First-principles data

Calculations on Mn replacing Ga at a screw-type threading dislocation with a c-type Burgers vector in GaN (gallium nitride) (P63mc, #186) (b = [0001], line direction [0001], lowest-energy core found, one defect every 10.4 Å along the line) with HSE06 on r2SCAN geometries (remark: the same calculation in r2SCAN missed its lab check in Si) yield a defect–dislocation interaction energy, attraction counted as positive, Fermi energy 1.36 eV above the valence band edge of 2.01 eV and a defect–dislocation interaction energy, attraction counted as positive, Fermi energy 3.07 eV above the valence band edge of 1.05 eV.
With HSE06 on r2SCAN geometries, we obtain for N interstitial at the interstitial-type Frank partial dislocation in Si (silicon) (Fd-3m, #227) (Burgers vector 1/3⟨111⟩, line along ⟨110⟩, fault plane (111), core structure: 5/7 ring, with every atom fourfold, one defect per 15.4 Å of line) (remark: the same calculation in r2SCAN missed its lab check) an Eb to the dislocation (q = 0, Eb > 0 attractive) of 2.36 eV, an Eb to the dislocation (q = +1, Eb > 0 attractive) of 2.32 eV and an Eb to the dislocation (q = -1, Eb > 0 attractive) of 2.23 eV.
Calculations on Na interstitial at the Si-core 30° basal Shockley partial dislocation in SiC (silicon carbide) (P63mc, #186) (4H polytype, Burgers vector 1/3⟨1-100⟩, line along ⟨11-20⟩, glide plane (0001), core structure: glide set, with its core atoms paired along the line, one defect per 12.3 Å of line) with HSE06 on r2SCAN geometries (remark: the same calculation in r2SCAN missed its lab check in Si) yield a defect–dislocation interaction energy, attraction counted as positive, Fermi energy 0.72 eV above the valence band edge of 2.61 eV and a defect–dislocation interaction energy, attraction counted as positive, Fermi energy 2.96 eV above the valence band edge of 2.66 eV.
With r2SCAN meta-GGA, we obtain for O substituting for As at the Ga core of a 90° Shockley partial in GaAs (gallium arsenide) (F-43m, #216) (Burgers vector 1/6⟨112⟩, line along ⟨110⟩, glide plane (111), core structure: glide set, with the double-period reconstruction, one defect per 16.0 Å of line) (remark: this method missed its lab check in Si; includes the potential of a charged line, which depends on the cell) a defect–dislocation interaction energy, attraction counted as positive, Fermi energy 0.21 eV above the valence band edge of 1.19 eV and a defect–dislocation interaction energy, attraction counted as positive, Fermi energy 0.82 eV above the valence band edge of 1.11 eV.
Calculations on Mo replacing W at a ⟨100⟩ dislocation of edge character in W (tungsten) (Im-3m, #229) (b = ⟨100⟩, line direction ⟨011⟩, slip plane (011), defect spacing of 8.9 Å along the line) with r2SCAN on PBEsol geometries (remark: this method missed its lab check) yield a binding energy to the dislocation (positive = attractive) of 0.24 eV.
Calculations on Ta solute substituting for Ir at the edge dislocation with Burgers vector 1/2⟨110⟩ in Ir (iridium) (Fm-3m, #225) (b = 1/2⟨110⟩, line direction ⟨112⟩, slip plane (111), defect spacing of 9.4 Å along the line) with r2SCAN on PBEsol geometries (remark: this method missed its lab check in other metals) yield a binding energy to the dislocation (positive = attractive) of 0.69 eV.